Calculated properties

We ran PBEsol on ordered W0.75Mo0.25SeTe in No. 25 (-1% uniaxial strain along [001]) (remark: doubtful) and found that its hole conductivity effective mass (directional harmonic mean) is 0.553 m₀.

We ran r2SCAN on NiAs-type CrSb in P63/mmc (at 10 GPa) and found that its total magnetic moment per atom is 1.5 μ_B/atom.